{"compound": "ReSeTe", "system": "2D sheet", "method": "DFT-PBEsol", "average distance from each atom to its closest neighbor [Å]": 2.562, "distance between the outermost atomic planes [Å]": 3.659, "length of lattice vector a [Å]": 3.230, "length of lattice vector b [Å]": 6.102, "avg. NN distance at the Re site (6 neighbors) [Å]": 2.619}
{"compound": "ordered W0.5Mo0.5Se2", "space_group": "P-6m2", "system": "+3.6% biaxial strain in the (0001) plane", "method": "GFN1-xTB (tight binding)", "remark": "without LO-TO splitting", "ω_max(Γ) [cm^-1]": 289}
{"compound": "InGaSSe", "space_group": "P-3m1", "system": "+3.6% biaxial strain in the (0001) plane", "method": "PBE+D3(BJ)", "length of lattice vector a [Å]": 3.936, "length of lattice vector c [Å]": 15.76, "ρ_calc [g/cc]": 4.642, "average distance from each atom to its closest neighbor [Å]": 2.544, "shortest In–neighbor distance in the first coordination shell [Å]": 2.631, "largest In–ligand distance in the first coordination shell [Å]": 2.637}
{"compound": "MgCd4Te5", "space_group": "Imm2", "system": "+3.6% biaxial strain in the (010) plane", "method": "DFT-PBE", "mean atomic volume [Å^3/atom]": 37.4}
{"compound": "LiPdGa2", "space_group": "Fm-3m", "method": "DFT (LDA)", "lowest zone-centre optic mode frequency (negative when imaginary) [cm^-1]": 151.1}
{"compound": "Mg3Hg3S5Se", "space_group": "P3m1", "method": "DFT (r2SCAN)", "direction-averaged hole mass mh (harmonic mean) [mₑ]": 0.305}
{"compound": "Si2GeO6", "space_group": "C222", "method": "hybrid DFT (HSE06)", "calculated smallest valence-to-conduction band gap at the same k-point [eV]": 6.609}
{"compound": "KScV2F10", "space_group": "Pmma", "method": "PBE+U", "length of lattice vector a [Å]": 7.898, "length of lattice vector b [Å]": 7.492, "length of lattice vector c [Å]": 6.485}
{"compound": "Sc2YAlN4", "space_group": "C2/m", "method": "PBE+SOC", "calculated smallest valence-to-conduction band gap at the same k-point [eV]": 1.261}
{"compound": "ZnHg3S3Te", "space_group": "Pmm2", "method": "MACE-MPA-0 (machine-learned potential)", "formation energy per atom [eV per atom]": -0.06}
{"compound": "Re2MoO9", "space_group": "P4/mmm", "system": "+2.4% biaxial strain in the (001) plane, other dimensions held", "method": "DFT-PBE", "average distance from each atom to its closest neighbor [Å]": 1.915, "shortest Re–neighbor distance in the first coordination shell [Å]": 1.869, "largest Re–ligand distance in the first coordination shell [Å]": 1.945}
{"compound": "Ag3LiZn2S4", "space_group": "Imm2", "system": "at 5 GPa", "method": "GLLB-SC", "me* [mₑ]": 0.22}
{"compound": "ordered Sn0.5Ge0.5S2", "space_group": "Cmmm", "method": "DFT-PBE", "remark": "without LO-TO splitting", "ω_max(Γ) [cm^-1]": 344}
{"compound": "lanthanum copper oxytelluride", "space_group": "P4/nmm", "system": "+6.75% shear strain between [110] and [001]", "method": "DFT-PBE", "average distance from each atom to its closest neighbor [Å]": 2.518, "shortest Cu–neighbor distance in the first coordination shell [Å]": 2.607, "largest Cu–ligand distance in the first coordination shell [Å]": 3.317}
{"compound": "Co5Ni2Cu", "space_group": "P3m1", "system": "on the lattice of Co5Ag2Cu", "method": "DFT-PBEsol", "density of electronic states g(E) within roughly 0.2 eV on either side of the Fermi level [states/eV per atom]": 1.058, "spin polarisation near the Fermi level [%]": -67.07, "highest spin magnetic moment among all atomic sites [Bohr magnetons]": 1.819}
{"compound": "Al2NP", "space_group": "P3m1", "method": "DFT-PBE", "remark": "without LO-TO splitting", "ω_max(Γ) [cm^-1]": 628}